formula, space group, functional, result
Ba2Ge3, Imm2, r2SCAN, reflectance at a wavelength of 450 nm 42 %; reflectance at a wavelength of 550 nm 35 %; reflectance at a wavelength of 633 nm 33 %; reflectance at a wavelength of 650 nm 33 %
SrSbO2F, P21/m, r2SCAN, effective mass of electrons 0.89 m₀